DFT-r2SCAN run on F-43m SiGe host with carbon incorporated at 1.56% of the germanium lattice positions (3.7×10²⁰ cm⁻³), neutral dopants arranged periodically in an ordered alloy, cell fixed to the undoped r2SCAN cell (remark: not checked against measurements) finished: ⟨Δa/a⟩ expected on full cell relaxation = -0.336 %, linear lattice dilation per unit dopant density = -9.17 Å3, calculated band gap change due to dopant-induced lattice strain alone = -0.016 eV
r²SCAN+rVV10 run on otherwise H-passivated Si(001)-2×1 surface with rebonded SB steps, reaction SiH3Cl(g) → SiH2Cl* + H* (dissociative adsorption) at two neighbouring rebonded atoms at a step's foot (bare Si and bare Si), slab model with a 4.73 nm² lateral cell (remark: not checked against measurements) finished: pre-reaction adsorption energy, negative when bound = -0.31 eV, ΔE_rxn from the separated reactants to the product = -2.57 eV
r²SCAN+rVV10 run on free-standing HfO2 slab (parent phase: polar orthorhombic Pca21, orientation: (010), cation layers: 6), polar axis ∥ c, double-sided H2O adsorption at 1 per 26 Å² per face (remark: not checked against measurements) finished: energy with respect to the bulk monoclinic (P21/c) phase and isolated H2O at 0 K = 326.7 meV per cation, relative energy of the parent bulk polymorph, referenced to bulk monoclinic P21/c = 44.8 meV per cation
PBEsol on HSE06 geometries run on β-Si3N4 (space group P63/m), interstitial H, charge 0, spin 1/2, about C3h symmetry (remark: this charge is never the stable one) finished: total hydrogen spin population = 0.77 electrons, total nitrogen spin population = 0.22 electrons, total silicon spin population = 0.01 electrons